First-principles data

[SevenNet-l3i5+D3(BJ) (machine-learned potential)] Sc7InN8 [No. 139]: E_f = -1.8 eV atom⁻¹
[SCAN] ScPtBi [F-43m]: E_f = -1.2 eV atom⁻¹
[WC] Ga6NP4As [No. 146] (remark: doubtful: it includes the strain energy of another functional's geometry): E_f = -0.3 eV atom⁻¹
[DFT (LDA)] InAl5P4Bi2 [No. 156]: E_f = -0.3 eV atom⁻¹